Computed values

Crystal  Space group  System  Functional  Remark  Result
β-Si3N4  P63/m  Ti on Si's site next to a vacancy of N, charge +1, on the N site with 3 Si at 1.73 Å, atom: Si with 3 N at 1.72 to 1.76 Å, 1.7 Å from the defect  r2SCAN ΔSCF  such values missed their lab check; the frozen core may make Si's shifts 10 to 20% too large  ΔBE(Si 2p) vs. defect-free bulk 0.34 eV; Si 2p BE shift due to initial-state effects, relative to the perfect lattice 0.95 eV; final-state term of the Si 2p CLS (referenced to the defect-free bulk) -0.61 eV
Li₂AuIn  F-43m, #216  r2SCAN structure  HSE06  -  ρ₀λ figure of merit in the constant-mean-free-path approximation 9.75 ×10⁻¹⁶ Ω m²
TaN  P-6m2, #187  WC-type structure, in tension along [0001], other stresses relaxed  r2SCAN  -  true tensile stress at 15% strain 87.6 GPa
a free-standing (0001) film of 6 cation layers cut from wurtzite (P63mc) AlN  -  2×2 cell, with 3 × (F⁻ added on the positive face and H⁺ added on the negative face) per 33 Å² cell  r2SCAN+rVV10  not checked against measurements  avg. N bond length (N CN = 3, negative polar face) 1.81 Å; average partial charge (Bader) of N with cation coordination number 3 at the negative polar surface -2.36 e; mean bond distance to the cations for 3-coordinate NH on the negatively polarised face 1.90 Å; average Bader charge of NH coordinated to 3 cations on the negatively polarized surface -1.63 e
gaseous RhFCl2⁺  -  quartet, cation of: dichlorofluororhodium  r2SCAN-D4//ωB97X-D3(BJ)  a ground state's spin is unsure  electronic energy of the doublet relative to the quartet 0.40 eV
HfZrO4  Pc  La on Zr's site, polar orthorhombic phase, Hf and Zr in alternate (001) planes, charge +1, spin 1, about C1 symmetry, nucleus: Zr with 7 O at 2.02 to 2.28 Å, 6.76 Å from the atom with the most spin  r2SCAN on HSE06 geometries  a lower, rearranged state exists; the defect's images may have set the spin's place  quadrupole interaction constant eQV_zz/h for zirconium-91 35.2 MHz; Voronoi spin population of the atom -0.012 electrons
gaseous Ge(OEt)2⁻  -  doublet, anion of: diethoxogermanium  ωB97X-D3(BJ)  -  Hirshfeld charge q(Ge) -0.17 e; Hirshfeld charge on each ethoxo ligand -0.41 e; Hirshfeld atomic spin population of germanium 0.83; Hirshfeld spin population on each ethoxo ligand 0.08
gas-phase dissociative ionization e⁻ + P(NMe2)2 → P(NMe2) + NMe2⁺ + 2 e⁻  -  -  B2GP-PLYP-D3(BJ)//ωB97X-D3(BJ)  not checked against measurements; a ground state's spin is unsure; the ion is taken intact, though it has a lower isomer  thermochemical threshold E_th(0 K) 11.58 eV